{"formula": "Y6C3Te", "sg": "P21/m", "xc": "r2SCAN", "⟨q_Bader⟩(Y) [e]": 1.47, "⟨q_Bader⟩(C) [e]": -2.42, "⟨q_Bader⟩(Te) [e]": -1.60}
{"formula": "Sr6NiIr", "sg": "C2/m, no. 12", "xc": "r2SCAN+rVV10", "shear modulus μ [GPa]": 11.5, "E [GPa]": 28.3, "Poisson's ratio σ": 0.23, "density [g/cc]": 3.96, "modulus of hydrostatic compression [GPa]": 17.2, "A^U": 0.38}
{"formula": "Ti10FeSb5", "sg": "I422", "xc": "r2SCAN", "magnetic moment per atom [μB per atom]": 0.00}
{"formula": "Bi2CoO6", "sg": "P321, no. 150", "xc": "r2SCAN+U", "Bi 6s contribution to N(EF) in states per eV per Bi atom": 0.33, "Bi 6p contribution to N(EF) in states per eV per Bi atom": 0.040, "Co 3d contribution to N(EF) in states per eV per Co atom": 0.38, "O 2p contribution to N(EF) in states per eV per O atom": 0.30}